PET-OMAD-S (machine-learned potential) run on Zn2STe (P3m1), (11-20) surface, 8.1 Å film finished: γ_surf = 0.21 J/m2
PET-OMat-S (machine-learned potential) run on CdH2 (Fm-3m), (111) surface, 17.5 Å film (remark: doubtful: the cells may differ in a second way, such as a distortion that only some of them made, so their differences needn't come from the stated change) finished: γ_surf = -0.45 J/m2
DFT-PBE run on VPtSi (F-43m), (110) surface, 4.1 Å film finished: γ_surf = 1.72 J/m2
DFT-r2SCAN run on MgHg3ZnTe5 (Imm2), (100) surface, 4.5 Å film (remark: doubtful: it includes the strain energy of another functional's geometry) finished: γ_surf = 0.18 J/m2
DFT-PBEsol run on fluorite CdF2 (Fm-3m), (111) surface, 19.0 Å film (remark: doubtful: it includes the strain energy of another functional's geometry) finished: γ_surf = 0.44 J/m2
MEAM (force field) run on Ti (Fm-3m), (001) surface, 6.2 Å film finished: γ_surf = 2.19 J/m2 [experimental value: Ti (phase not stated): mean surface energy 1.69 J/m² (at melting point)]
WC run on CsAgF3 (100) surface (I4/mcm, No. 140), 9.5 Å slab (remark: doubtful: it includes the strain energy of another functional's geometry) finished: γ_surf = 0.35 J/m2
PET-OMAD-S (machine-learned potential) run on CaCdPb (P-62m), (10-10) surface, 6.7 Å film finished: γ_surf = 0.77 J/m2
EAM (force field) run on B2 NiAl (110) surface (Pm-3m, No. 221), 6.1 Å slab finished: γ_surf = 1.26 J/m2
PET-OMat-S (machine-learned potential) run on CrFe4 (C2/m), (100) surface, 11.4 Å film finished: γ_surf = 2.76 J/m2
DFT-PBEsol run on Mn2InB2 (100) surface (Cmmm, No. 65), 4.3 Å slab (remark: doubtful) finished: γ_surf = 2.96 J/m2
DFT-PBE run on ScInGaN3 (11-20) surface (P3m1, No. 156), 9.5 Å slab (remark: doubtful: it includes the strain energy of another functional's geometry) finished: γ_surf = 1.67 J/m2
DFT-PBE run on face-centered cubic Au (110) surface, 22.9 Å slab (remark: doubtful: it includes the strain energy of another functional's geometry) finished: γ_surf = 0.87 J/m2 [experimental value: Au (Fm-3m): mean surface energy 1.35 J/m² (solid-vapor)]
PET-OMAD-S (machine-learned potential) run on Al4AsSb3 (R3m), (11-20) surface, 4.3 Å film finished: γ_surf = 0.55 J/m2
DFT-r2SCAN run on α-MoB2 (P6/mmm), (11-20) surface, 4.5 Å film finished: γ_surf = 2.32 J/m2
DFT-PBE run on Cu3Au-type PtNi3 (111) surface, 4.2 Å slab finished: γ_surf = 1.77 J/m2
DFT-PBEsol run on V2ZnAl (P4/mmm), (110) surface, 5.5 Å film finished: γ_surf = 2.14 J/m2
DFT-r2SCAN run on monoclinic CoSb2 (001) surface, 8.6 Å slab (remark: doubtful: it includes the strain energy of another functional's geometry) finished: γ_surf = 0.93 J/m2
LDA (VWN) run on FeB-type HfSi (Pnma), (001) surface, 10.4 Å film (remark: doubtful: it includes the strain energy of another functional's geometry) finished: γ_surf = 2.73 J/m2
DFT-PBEsol run on CoIr2 (001) surface (C2/c, No. 15), 4.3 Å slab finished: γ_surf = 2.54 J/m2
DFT-PBE run on Hf2ZrCN2 (10-10) surface (P-3m1, No. 164), 11.2 Å slab (remark: doubtful: it includes the strain energy of another functional's geometry) finished: γ_surf = 2.82 J/m2
DFT-r2SCAN run on hcp Mn (0001) surface, 4.0 Å slab (remark: doubtful: it includes the strain energy of another functional's geometry) finished: γ_surf = 2.81 J/m2
PET-OMat-S+D3(BJ) (machine-learned potential) run on ZrRuN2 (11-20) surface (R-3m, No. 166), 8.3 Å slab finished: γ_surf = 3.24 J/m2
r²SCAN+rVV10 run on Y3Ru (Pnma), (100) surface, 10.8 Å film (remark: doubtful: it includes the strain energy of another functional's geometry) finished: γ_surf = 1.27 J/m2